According to r²SCAN, FeO4Zn3 (space group Pmn21) has a maximum atom-resolved spin moment of 3.640 Bohr magnetons.
At the PBEsol level, PtNi3Ge2Si2 (space group Pm) shows a unit cell dimension a of 5.313 Å, a unit-cell edge length b of 3.456 Å, a c lattice constant of 5.782 Å, a mass density of 8.956 g/cm3, a mean nearest-neighbor separation of 2.322 Å and a cell angle beta (conventional cell) of 90.17 °.